First-principles data

compound & system & method & remark & result \\
\hline
reaction acac* → CH3C(CH)O* + CH3CO* on Ru(10-15) & acac: acetylacetonate & harmonic transition-state theory on optB88-vdW//rev-vdW-DF2 & the same calculation in rev-vdW-DF2 missed its lab check on barriers & log10 of the forward rate constant in s⁻¹ (200 °C) 6.2; log10 of the forward rate constant in s⁻¹ (300 °C) 7.4; log10 of the forward rate constant in s⁻¹ (400 °C) 8.3; log10 of the backward rate constant in s⁻¹ (300 °C, per site at unit coverages) 8.0 \\
the reaction AlBrI2* → AlBrI* + I* on Al-terminated Al3Ti(110) & - & harmonic transition-state theory on r²SCAN+rVV10//rev-vdW-DF2 & the same calculation in rev-vdW-DF2 missed its lab check on barriers & log10 of the forward rate constant in s⁻¹ (200 °C) 12.1; log10 of the forward rate constant in s⁻¹ (300 °C) 12.2; log10 of the forward rate constant in s⁻¹ (400 °C) 12.2; log10 of the backward rate constant in s⁻¹ (300 °C, per site at unit coverages) 11.7; log10 of the reaction probability per collision from the gas (300 °C) 0.0 \\
reaction Me-amd* + HI* → HMe-amd* + I* on Ir(111) & HMe-amd: N,N'-dimethylacetamidine, Me-amd: N,N'-dimethylacetamidinate & harmonic transition-state theory on r²SCAN+rVV10//rev-vdW-DF2 & the same calculation in rev-vdW-DF2 missed its lab check on barriers & log10 of the forward rate constant in s⁻¹ (200 °C, per site at unit coverages) 9.3; log10 of the forward rate constant in s⁻¹ (300 °C, per site at unit coverages) 9.7; log10 of the forward rate constant in s⁻¹ (400 °C, per site at unit coverages) 10.0; log10 of the backward rate constant in s⁻¹ (300 °C, per site at unit coverages) -2.7 \\
the reaction Al(CH3)* + H* → Al* + CH4* on Rh(211) & - & harmonic transition-state theory on optB88-vdW//rev-vdW-DF2 & the same calculation in rev-vdW-DF2 missed its lab check on barriers & log10 of the forward rate constant in s⁻¹ (200 °C, per site at unit coverages) -0.3; log10 of the forward rate constant in s⁻¹ (300 °C, per site at unit coverages) 1.9; log10 of the forward rate constant in s⁻¹ (400 °C, per site at unit coverages) 3.5; log10 of the backward rate constant in s⁻¹ (300 °C, per site at unit coverages) 3.9 \\
the reaction Mo((CH3)3CN)2(N(CH3)2)* → Mo((CH3)3CN)(N(CH3)2)* + (CH3)3CN* on Mo(111) & - & harmonic transition-state theory on r²SCAN+rVV10//rev-vdW-DF2 & the same calculation in rev-vdW-DF2 missed its lab check on barriers & log10 of the forward rate constant in s⁻¹ (200 °C) 9.3; log10 of the forward rate constant in s⁻¹ (300 °C) 9.9; log10 of the forward rate constant in s⁻¹ (400 °C) 10.3; log10 of the backward rate constant in s⁻¹ (300 °C, per site at unit coverages) 2.5 \\
decomposition of chemisorbed or physisorbed Ti(NH2)I2 to surface-bound Ti(NH2)I and I on N/Ti-terminated TiN(100) & - & harmonic transition-state theory on rev-vdW-DF2 & this method missed its lab check on barriers & log10 of the forward rate constant in s⁻¹ (200 °C) 6.6; log10 of the forward rate constant in s⁻¹ (300 °C) 7.6; log10 of the forward rate constant in s⁻¹ (400 °C) 8.3; log10 of the backward rate constant in s⁻¹ (300 °C, per site at unit coverages) 12.4 \\
reaction Ni(EtCp)2* → Ni(cyclo[C(CHCH3)CHCHCHCH])(EtCp)* + H* on Ni-terminated δ-Ni2Si(100) (axes b < a < c) precovered with 22.9 Ni per nm² & 1.57 nm² cell & harmonic transition-state theory on RPBE//rev-vdW-DF2 & may be too fast, as any rise to the separated fragments isn't counted & log10 of the forward rate constant in s⁻¹ (200 °C) 9.5; log10 of the forward rate constant in s⁻¹ (300 °C) 10.1; log10 of the forward rate constant in s⁻¹ (400 °C) 10.5; log10 of the reaction probability per collision from the gas (300 °C) -5.7 \\
reaction BC* → B* + C* on Si-terminated MnP-type RhSi(011) (axes b < a < c) & - & harmonic transition-state theory on optB88-vdW//rev-vdW-DF2 & the same calculation in rev-vdW-DF2 missed its lab check on barriers; only an estimate, as no saddle converged & log10 of the forward rate constant in s⁻¹ (200 °C) -7.2; log10 of the forward rate constant in s⁻¹ (300 °C) -3.7; log10 of the forward rate constant in s⁻¹ (400 °C) -1.2; log10 of the backward rate constant in s⁻¹ (300 °C, per site at unit coverages) 6.3 \\
the reaction AlBrI3* → AlI3* + Br* on Al-terminated γ-TiAl(110) & - & harmonic transition-state theory on RPBE//rev-vdW-DF2 & a reactant or product has no intact minimum & log10 of the forward rate constant in s⁻¹ (200 °C) 7.7; log10 of the forward rate constant in s⁻¹ (300 °C) 8.5; log10 of the forward rate constant in s⁻¹ (400 °C) 9.0 \\
the reaction Al(CH2CHCH2)(C2H5)2* → Al(C2H5)2* + CH2CHCH2* on Al/Rh-terminated RhAl(110) & - & harmonic transition-state theory on RPBE//rev-vdW-DF2 & - & log10 of the forward rate constant in s⁻¹ (200 °C) 10.5; log10 of the forward rate constant in s⁻¹ (300 °C) 11.0; log10 of the forward rate constant in s⁻¹ (400 °C) 11.3; log10 of the backward rate constant in s⁻¹ (300 °C, per site at unit coverages) 5.3; log10 of the reaction probability per collision from the gas (300 °C) -4.2 \\
dissociation of adsorbed CH2NH into adsorbed CH2N and H on Si/Ti-terminated C54 TiSi2(131) (a < b < c setting) & - & harmonic transition-state theory on RPBE//rev-vdW-DF2 & - & log10 of the forward rate constant in s⁻¹ (200 °C) -0.6; log10 of the forward rate constant in s⁻¹ (300 °C) 1.9; log10 of the forward rate constant in s⁻¹ (400 °C) 3.6; log10 of the backward rate constant in s⁻¹ (300 °C, per site at unit coverages) -0.9; log10 of the reaction probability per collision from the gas (300 °C) -3.9 \\
the reaction SiF2N(CH3)2* → SiFN(CH3)2* + F* on Ni/Si-terminated NiSi(111) & - & harmonic transition-state theory on RPBE//rev-vdW-DF2 & no saddle, as the path falls straight to the products & log10 of the forward rate constant in s⁻¹ (200 °C) 8.1; log10 of the forward rate constant in s⁻¹ (300 °C) 9.1; log10 of the forward rate constant in s⁻¹ (400 °C) 9.8 \\
the reaction Mo(HN(CH3)2)(NH2)* → Mo(NH2)* + HN(CH3)2* on Mo/N-terminated β-Mo2N(001) & - & harmonic transition-state theory on RPBE//rev-vdW-DF2 & - & log10 of the forward rate constant in s⁻¹ (200 °C) 2.4; log10 of the forward rate constant in s⁻¹ (300 °C) 4.3; log10 of the forward rate constant in s⁻¹ (400 °C) 5.5; log10 of the backward rate constant in s⁻¹ (300 °C, per site at unit coverages) 8.3 \\
the reaction Cu(iPr-amd)* → Cu* + iPr-amd* on Al-terminated θ-CuAl2(001) precovered with 3.8 CH3 per nm² & 1.83 nm² cell, iPr-amd: N,N'-diisopropylacetamidinate & harmonic transition-state theory on RPBE//rev-vdW-DF2 & the surface itself rearranges; the layer rearranges into a lower form than its reference; the search may have missed a lower arrangement of the layer; may be too fast, as any rise to the separated fragments isn't counted & log10 of the forward rate constant in s⁻¹ (200 °C) 0.7; log10 of the forward rate constant in s⁻¹ (300 °C) 2.7; log10 of the forward rate constant in s⁻¹ (400 °C) 4.1; log10 of the reaction probability per collision from the gas (300 °C, if the layer doesn't block it) 0.0 \\
reaction H2* → 2 H* on Al/Ni-terminated NiAl(110) precovered with 8.5 O per nm² & 0.94 nm² cell & harmonic transition-state theory on r²SCAN+rVV10//rev-vdW-DF2 & the same calculation in rev-vdW-DF2 missed its lab check on clean surfaces' barriers & log10 of the forward rate constant in s⁻¹ (200 °C) 9.2; log10 of the forward rate constant in s⁻¹ (300 °C) 9.5; log10 of the forward rate constant in s⁻¹ (400 °C) 9.6; log10 of the backward rate constant in s⁻¹ (300 °C, per site at unit coverages) 11.7; log10 of the reaction probability per collision from the gas (300 °C, if the layer doesn't block it) -2.6 \\
the reaction cyclo[CCHCH(O)CHCHCH]* + O* → cyclo[CCH(O)CHCCHCH]* + OH* on W(110) & - & harmonic transition-state theory on rev-vdW-DF2 & this method missed its lab check on barriers & log10 of the forward rate constant in s⁻¹ (200 °C, per site at unit coverages) -7.1; log10 of the forward rate constant in s⁻¹ (300 °C, per site at unit coverages) -3.5; log10 of the forward rate constant in s⁻¹ (400 °C, per site at unit coverages) -1.0; log10 of the backward rate constant in s⁻¹ (300 °C, per site at unit coverages) 8.9 \\
the reaction CF2C(O)CC(CF)O* → CF2C(O)CCO* + CF* on Cu(111) & - & harmonic transition-state theory on RPBE//rev-vdW-DF2 & - & log10 of the forward rate constant in s⁻¹ (200 °C) 0.9; log10 of the forward rate constant in s⁻¹ (300 °C) 3.0; log10 of the forward rate constant in s⁻¹ (400 °C) 4.4; log10 of the backward rate constant in s⁻¹ (300 °C, per site at unit coverages) -0.1 \\
the reaction Ru(cyclo[CH2CHCHCHCHCH])* → Ru* + cyclo[CH2CHCHCHCHCH]* on Al-terminated RuAl(100) & - & harmonic transition-state theory on r²SCAN+rVV10//rev-vdW-DF2 & the same calculation in rev-vdW-DF2 missed its lab check on barriers; DFT didn't follow the whole path & log10 of the forward rate constant in s⁻¹ (200 °C) -15.3; log10 of the forward rate constant in s⁻¹ (300 °C) -10.7; log10 of the forward rate constant in s⁻¹ (400 °C) -7.4; log10 of the backward rate constant in s⁻¹ (300 °C, per site at unit coverages) 0.5 \\
fragmentation of adsorbed SiICH3 into CH3 and SiI adspecies on Si-terminated TaSi2(10-12) & - & harmonic transition-state theory on r²SCAN+rVV10//rev-vdW-DF2 & the same calculation in rev-vdW-DF2 missed its lab check on barriers; the surface itself rearranges & log10 of the forward rate constant in s⁻¹ (200 °C) 3.0; log10 of the forward rate constant in s⁻¹ (300 °C) 4.6; log10 of the forward rate constant in s⁻¹ (400 °C) 5.7; log10 of the backward rate constant in s⁻¹ (300 °C, per site at unit coverages) 0.2 \\
MoOCl(ads) → MoCl(ads) + O(ads) on hexagonal MoSi2(10-11) (Si termination) & - & harmonic transition-state theory on r²SCAN+rVV10//rev-vdW-DF2 & the same calculation in rev-vdW-DF2 missed its lab check on barriers & log10 of the forward rate constant in s⁻¹ (200 °C) 10.6; log10 of the forward rate constant in s⁻¹ (300 °C) 11.0; log10 of the forward rate constant in s⁻¹ (400 °C) 11.4; log10 of the backward rate constant in s⁻¹ (300 °C, per site at unit coverages) 8.5 \\
dissociation of adsorbed CH3Cl into CH3* and Cl* on Si-terminated Mo3Si(110) & - & harmonic transition-state theory on optB88-vdW//rev-vdW-DF2 & the same calculation in rev-vdW-DF2 missed its lab check on barriers & log10 of the forward rate constant in s⁻¹ (200 °C) 3.3; log10 of the forward rate constant in s⁻¹ (300 °C) 4.9; log10 of the forward rate constant in s⁻¹ (400 °C) 6.1; log10 of the backward rate constant in s⁻¹ (300 °C, per site at unit coverages) -6.5; log10 of the reaction probability per collision from the gas (300 °C) -5.9 \\
surface reaction SiClN(C(CH3)(NCH(CH3)2))(CH(CH3)2)(ads) → iPr-amd(ads) + SiCl(ads) on CoSi2(111) with Si termination & iPr-amd: N,N'-diisopropylacetamidinate & harmonic transition-state theory on rev-vdW-DF2 & this method missed its lab check on barriers & log10 of the forward rate constant in s⁻¹ (200 °C) 0.2; log10 of the forward rate constant in s⁻¹ (300 °C) 2.4; log10 of the forward rate constant in s⁻¹ (400 °C) 4.0; log10 of the backward rate constant in s⁻¹ (300 °C, per site at unit coverages) 3.4 \\
the reaction SiCl2F2* → SiClF2* + Cl* on Si-terminated tetragonal WSi2(112) & - & harmonic transition-state theory on optB88-vdW//rev-vdW-DF2 & the same calculation in rev-vdW-DF2 missed its lab check on barriers; the saddle is mainly another motion than the bond's breaking & log10 of the forward rate constant in s⁻¹ (200 °C) 8.1; log10 of the forward rate constant in s⁻¹ (300 °C) 8.8; log10 of the forward rate constant in s⁻¹ (400 °C) 9.3; log10 of the backward rate constant in s⁻¹ (300 °C, per site at unit coverages) -2.8; log10 of the reaction probability per collision from the gas (300 °C) -3.9 \\
formation of Ta(NH2)(HI)I2* from Ta(NH3)I3* on the N-terminated (10-11) facet of ε-phase TaN & - & harmonic transition-state theory on rev-vdW-DF2 & this method missed its lab check on barriers; only an estimate, as no saddle converged & log10 of the forward rate constant in s⁻¹ (200 °C) -8.4; log10 of the forward rate constant in s⁻¹ (300 °C) -4.5; log10 of the forward rate constant in s⁻¹ (400 °C) -1.7; log10 of the backward rate constant in s⁻¹ (300 °C) 6.7 \\